{"compound": "hexagonal Li3P", "space_group": "P63/mmc", "method": "DFT (PBEsol)", "remark": "doubtful", "average distance from each atom to its closest neighbor [Å]": 2.458}